Task: estimate the DFT-PBEsol result for a (0001)-oriented surface of rhombohedral MgNi₂Cu₃ (R3̄m) (film thickness 18.8 Å).
Answer: surface energy γ 1.30 J m-2